DFT results

## ZrPd5Ga intermetallic (P4/mmm, No. 123)
HISS results
cell volume per atom: 16 Å3/atom

## La2Nb2O7 (lanthanum niobium oxide) (C2/m, No. 12)
MACE-MPA-0 (machine-learned potential) results
cell volume per atom: 18 Å3/atom

## MoOs3 intermetallic (Pmmn, No. 59), +1.5% (100) biaxial strain
rev-vdW-DF2 results
computed bandgap energy: 0.0 eV

## BaZnAlGa2 intermetallic (Imm2, No. 44)
HSE06 results
density of states N(E) averaged over approximately EF ± 0.2 eV: 0.285 states/eV per atom
shear modulus (VRH average): 36.72 GPa
aggregate Young's modulus Y (VRH): 88.80 GPa
Hill-averaged Poisson ratio: 0.209
longitudinal sound velocity vl (polycrystalline): 4.272 km s⁻¹
transverse acoustic velocity vT in polycrystalline form: 2.590 km s⁻¹